Calculated properties

* rhombohedral MgO [R-3m]: r²SCAN density ρ 3.571 g cm⁻³, average nearest-neighbor distance 2.102 Å, lattice constant a 2.961 Å, unit-cell edge length c 59.24 Å, shortest interatomic distance involving Mg 2.095 Å; vs observed: MgO (Fm-3m): density = 3.58 g/cm³ (Irtran 5)
* cubic NbO4Sn [P213]: r²SCAN density ρ 5.201 g cm⁻³, average nearest-neighbor distance 1.876 Å, lattice constant a 7.060 Å, mean bond length between the Nb site and its 4 nearest neighbours 1.845 Å
* orthorhombic Pb3SSe3Sn [Pmm2]: GGA-PBEsol density ρ 7.654 g cm⁻³, average nearest-neighbor distance 2.896 Å, lattice constant a 4.242 Å, unit-cell edge length b 8.488 Å, unit-cell edge length c 6.080 Å, mean bond length at the Se site for 6-fold coordination 3.025 Å
* orthorhombic ordered Ba2In0.5Ga2.5Si [Imm2]: r²SCAN density ρ 5.127 g cm⁻³, average nearest-neighbor distance 2.831 Å, lattice constant a 4.380 Å, unit-cell edge length b 20.68 Å, unit-cell edge length c 7.645 Å, mean bond length at the Ga site for 3-fold coordination 2.528 Å
* tetragonal AuHfPd2 [I4/mmm]: r²SCAN density ρ 14.82 g cm⁻³, average nearest-neighbor distance 2.856 Å, lattice constant a 4.040 Å, unit-cell edge length c 8.074 Å, mean bond length between the Au site and its 12 nearest neighbours 2.856 Å
* SnTeSe [P1]: rVV10 density ρ 6.093 g cm⁻³, average nearest-neighbor distance 2.899 Å, lattice constant a 7.066 Å, unit-cell edge length b 7.073 Å, unit-cell edge length c 7.160 Å, mean bond length at the Se site for 3-fold coordination 2.865 Å
* Fe3Si [Fm-3m], -2.4% uniaxial strain along [110]: r²SCAN density ρ 7.259 g cm⁻³, average nearest-neighbor distance 2.442 Å, shortest Fe nearest-neighbour distance 2.442 Å, maximum distance from Fe to its first-shell neighbors 2.445 Å, mean transverse strain ε_trans 1.573 %; vs observed: unstrained Fe3Si (cubic, Fm-3m): density = 7.23 g/cm³
* AlTe [Fm-3m], -0.75% uniaxial strain along [001]: r²SCAN density ρ 5.173 g cm⁻³, average nearest-neighbor distance 2.899 Å, shortest Al nearest-neighbour distance 2.899 Å, maximum distance from Al to its first-shell neighbors 2.926 Å, mean transverse strain ε_trans 0.170 %